Simulation summary

crystal & symmetry & functional & result \\
\hline
MgSc$_{8}$(SH)$_{6}$S$_{10}$ & No. 5 & the study of doping limits (r2SCAN, against HSE06's band edges) & E$_{pin}$(p-type) − E$_{VBM}$ 0.96 eV; CBM energy minus n-type Fermi-level pinning energy 1.23 eV; minimum of the electron and hole doping limits 0.96 eV \\
ordered In$_{0.5}$Ga$_{0.5}$S & No. 11 & the study of doping limits (r2SCAN+rVV10, against HSE06's band edges) & E$_{pin}$(p-type) − E$_{VBM}$ -0.03 eV; CBM energy minus n-type Fermi-level pinning energy -0.25 eV; max(n-type doping limit below CBM, p-type doping limit above VBM) -0.03 eV \\
tin selenide (SnSe) & No. 36 & the study of doping limits (r2SCAN+rVV10, against HSE06's band edges) & E$_{pin}$(p-type) − E$_{VBM}$ -0.32 eV; CBM energy minus n-type Fermi-level pinning energy -0.02 eV \\
delafossite CuGaO2 & R-3m & the study of doping limits (r2SCAN, against HSE06's band edges) & E$_{pin}$(p-type) − E$_{VBM}$ -0.70 eV; CBM energy minus n-type Fermi-level pinning energy 0.64 eV \\
Sr3Te2S & P-3m1 & the study of doping limits (r2SCAN+rVV10, against HSE06's band edges) & E$_{pin}$(p-type) − E$_{VBM}$ -0.47 eV; CBM energy minus n-type Fermi-level pinning energy -1.31 eV; max(n-type doping limit below CBM, p-type doping limit above VBM) -0.47 eV \\
Sn$_{5}$B$_{2}$O$_{13}$ & No. 3 & the study of doping limits (r2SCAN, against HSE06's band edges) & E$_{pin}$(p-type) − E$_{VBM}$ 1.40 eV \\
ZnSc$_{2}$GeS$_{6}$ & No. 14 & the study of doping limits (r2SCAN, against HSE06's band edges) & E$_{pin}$(p-type) − E$_{VBM}$ 0.91 eV; CBM energy minus n-type Fermi-level pinning energy 0.33 eV; minimum of the electron and hole doping limits 0.33 eV \\
Ir$_{2}$Si$_{2}$O$_{7}$ & No. 12 & the study of doping limits (r2SCAN, against HSE06's band edges) & E$_{pin}$(p-type) − E$_{VBM}$ -0.46 eV; CBM energy minus n-type Fermi-level pinning energy 1.41 eV \\